compound; space group; system; method; remark; result
Cs₂I₆LuNa; #225; -; N12; doubtful; reciprocal of the direction-averaged inverse hole effective mass 1.065 m_0
Ca₂CoO₃; #71; -; r2SCAN+rVV10; -; formation energy per atom -2.54 eV/atom
MgCdSTe; R3m; +1% biaxial strain in the (0001) plane; r²SCAN; -; mean atomic volume 29.1 Å^3/atom
GeSi2; I-4m2; +2.4% uniaxial strain along [001]; PBEsol on HSE06 bands + spin-orbit coupling; doubtful; "mean mobility of electrons over crystal directions at 300 K 1430 cm² V⁻¹ s⁻¹; longitudinal electron mobility (parallel to stress, 300 K) 1930 cm² V⁻¹ s⁻¹; average electron mobility perpendicular to the stress at 300 K 1180 cm² V⁻¹ s⁻¹"